Computed values

MS-PBEl predicts that C14 TaCo2 (space group P63/mmc) (+3.6% biaxial strain in the (10-10) plane) has a density of states within about 0.4 eV of the Fermi level of 1.368 states/eV per atom.
vdW-DF-cx gives nitrogen (space group P63/mmc) a volume of 21.1 Å³ per atom.
GGA-PBEsol gives AuBa4CuSi6 (space group Fmm2) a bulk modulus of 61 GPa.
SOGGA gives ordered Hf0.5Zr0.5C (space group P-6m2) a volume of 12.4 Å³ per atom.
r²SCAN gives Mo2N2RuSi (space group P4mm) a density of 8.450 g/cm³, a mean distance to the nearest neighbour of 2.164 Å, a lattice constant a of 2.894 Å, a lattice constant c of 8.188 Å and a mean distance from the Ru site to its first shell of neighbours of 2.100 Å.
DFT-LDA gives AsC2GaMn4 (space group P-6m2) (at 4.5 gigapascals) a net magnetic moment of 0.57 μB per atom.
HSE gives ordered Cd0.5Hg0.5Te0.75S0.25 (space group P1) (-2% strain applied along the [001] axis) a volume of 32.6 Å³ per atom.
rev-vdW-DF2 predicts that AsB3Ga2N4 (space group Imm2) has a density of states within about 0.2 eV of the Fermi level of 0.155 states/eV per atom.